1. HgS (space group Pnma, orthorhombic): mBJ directionally averaged hole effective mass (harmonic mean) 0.917 m_e